Calculated properties

According to rev-vdW-DF2, tetragonal Zr2N (I41/amd, No. 141) (remark: without LO-TO splitting) has a maximum zone-center phonon frequency (no LO-TO splitting) of 552 1/cm.
According to PBEsol, orthorhombic TiNbMg (Imm2, No. 44) has a B0 of 100 GPa.
At the MACE-MPA-0 (machine-learned potential) level, HfTe (I41md) (+2.25% shear strain between [110] and [001]) shows a lowest zone-centre optic mode frequency (negative when imaginary) of 84.52 1/cm.
According to PBEsol, trigonal Pt3Ag2Cu (P-3m1, No. 164) (+2% uniaxial strain along [11-20], other dimensions held) has an average DOS within approximately ±0.2 eV of the Fermi level of 0.434 states/eV per atom, a strain energy of 6.236 meV/atom and a tension-positive uniaxial stress of 6.387 GPa.
At the revM11 level, trigonal BaCa2Sb2 (P-3m1, No. 164) shows a calculated E_gap of 5.89 eV.
At the PBEsol level, hexagonal NbNi6Si (P-6m2, No. 187) (on the lattice of NbNi6Ga) shows a phonon contribution to the basal-plane electrical resistivity at 300 K of 37.53 μΩ cm, a ρc (phonon-limited, 300 K) of 10.87 μΩ cm, an electron-phonon coupling constant λ of 0.135 and an electron mean free path at 300 K of 10.11 nm.
According to r²SCAN, tetragonal RhGa2In (I-4m2, No. 119) has a ρλ perpendicular to the c-axis of 9.312 10⁻¹⁶ Ω m² and a ρλ product along [001] of 13.17 10⁻¹⁶ Ω m².
According to MACE-MPA-0+D3(BJ) (machine-learned potential), tetragonal Y2AlGaO4S2 (I4mm, No. 107) has a B0 of 124 GPa.
According to PBEsol, orthorhombic WTi3CN (Amm2, No. 38) has an average volume per atom of 12.3 Å³/atom.
According to r²SCAN, cubic CaLaAgGa (F-43m, No. 216) (remark: without LO-TO splitting) has a maximum zone-center phonon frequency (no LO-TO splitting) of 168 1/cm.
At the PET-MAD-S 1.6 (machine-learned potential) level, monoclinic Mg2La2Cu2Si3Ge (C2, No. 5) shows a ΔHf of -0.56 eV per atom.
As measured, unstrained BN (cubic (zincblende), F-43m) has a refractive index of 2.117 (at 589 nm, 300 K). As measured, unstrained BN (hexagonal, P63/mmc) has an exciton binding energy of 150 meV (approximate). According to HSE06+BSE, w-BN (+2.4% uniaxial strain along [1-100], other dimensions held) has an exciton binding energy (lowest direct state) of 0.404 eV and a refractive index at 589 nm including excitonic effects of 2.201.
According to OFR2, cubic Ta3Se (Pm-3n, No. 223) has an average DOS within approximately ±0.4 eV of the Fermi level of 0.494 states/eV per atom.
At the PBEsol level, MoGe (Cmcm) shows an electron-phonon coupling constant λ of 0.368 and an electron mean free path at 300 K of 5.586 nm.
According to r2SCAN+D3(BJ), 1T-NbTe2 (at 0.5 GPa) has an average DOS within approximately ±0.2 eV of the Fermi level of 0.623 states/eV per atom and a Fermi velocity averaged over the Fermi surface of 4.608 10⁵ m/s.
According to PET-OMat-S (machine-learned potential), orthorhombic TaW2MoSi8 (Pmmm, No. 47) has a lowest zone-centre optic mode frequency (negative when imaginary) of 131.5 1/cm.